Computed values

Within DFT (r2SCAN), Cd2CuMo7 [C2/m, monoclinic] is found to have a theoretical band gap of 0.00 eV.